Computed values

## yttrium nickel antimonide (YNi2Sb) [P6_3/mmc]
HSE06 hybrid DFT results
D(E) averaged from about 0.2 eV below to about 0.2 eV above EF: 0.474 states/eV per atom

## Sr2CaNBi [P4/mmm]
SevenNet-0+D3(BJ) (machine-learned potential) results
isotropic shear modulus μ (Hill approximation): 25.94 GPa
VRH-averaged elastic modulus E: 65.31 GPa
largest normal-mode wavenumber at the simulation cell's Brillouin-zone center: 334.4 cm⁻¹
Hill-averaged Poisson ratio: 0.259
longitudinal wave velocity of the polycrystalline aggregate: 3.800 km s⁻¹
transverse wave speed cT in a polycrystalline solid: 2.167 km s⁻¹

## Si3Sb4 [P-43m]
PET-OMat-S (machine-learned potential) results
lowest optical phonon frequency at Γ (imaginary shown as negative): 70.83 cm⁻¹

## indium gallium phosphide (In2Ga3P5) [Imm2], (100)-plane biaxial strain: +1.6%
r2SCAN+D4 results
electron effective mass m*: 0.10 m_0

## MgGa2SnN4 [Pmm2]
TM results
remark: doubtful: the cell isn't fully relaxed
electron effective mass m*: 0.11 m_0

## potassium silver fluoride (K2AgF3) [P-3m1]
DFT-LDA results
remark: doubtful
hole effective mass (harmonic mean over directions): 4.995 m_0

## palladium indium fluoride (PdInF6) [P-1], uniaxial [100] strain of -1.2%
DFT (PBEsol) results
volume per atom: 13.9 Å^3/atom

## Nb4MoSi3C8 [P3m1], +0.8% biaxial strain in the (0001) plane
DFT (PBEsol) results
energy difference ΔE with respect to the unstrained lattice: 1.614 meV atom⁻¹
mean in-plane stress (negative in compression): 2.800 GPa